Simulation summary

NaLiTaNbO6 (space group R3) | GGA-PBEsol | formation energy: -2.66 eV per atom
manganese disulphide (space group Pa-3) | GGA-PBE | total magnetic moment per atom: 0.33 μB per atom
Ti2CGe MAX phase (space group P63/mmc), neutral C vacancy, 32-atom cell, from the pure elements | GGA-PBEsol (remark: doubtful) | defect formation enthalpy ΔHf: 3.06 eV
C14 Laves phase BaMg2 | AM05 (remark: doubtful: it includes the strain energy of another functional's geometry) | formation energy: -0.13 eV per atom; vs measured: formation enthalpy -6.4 kJ/mol (Laves phase)
cubic Laves phase cerium dialuminide | GGA-PBE | D(E) averaged from about 0.4 eV below to about 0.4 eV above EF: 1.827 states/eV per atom | spin polarization near EF: 45.95 % | largest atomic spin magnetic moment: 0.700 μ_B; vs measured: ordered moment 0.8 μB (for Ce, approximate amplitude of sinusoidally modulated moment (spin density wave))
ordered Ge0.3Si0.7 (space group Imm2) | r2SCAN meta-GGA | formation energy: 0.01 eV per atom
TaVN2 (space group P-6m2), neutral C interstitial, 36-atom cell | GGA-PBEsol | maximum atomic displacement in the host lattice: 0.688 Å
Si2N2O (space group Cmc21), (010) surface, 8.3 Å film | PBEsol+D3 | valence band maximum below the vacuum level: 6.64 eV
ordered In0.5Ga0.5Se0.5Te0.5, ultrathin sheet | GGA-PBE (remark: doubtful) | electron affinity χ: 4.32 eV
CrPd3Co2O6 (010) (space group C2/m), t_film = 12.8 Å | r2SCAN meta-GGA | total magnetic moment per atom: 0.36 μB per atom
Cd3Al2SnO8 (space group Cm), neutral Cd vacancy (site 2 of 3), 28-atom cell, from the pure elements | r2SCAN meta-GGA (remark: doubtful: it includes the strain energy of another functional's geometry) | defect formation enthalpy ΔHf: 5.91 eV
Ni3Al4 (001) (space group C2/m), t_film = 18.6 Å | MACE-MPA-0 (machine-learned potential) | surface energy per unit area: 1.88 J/m²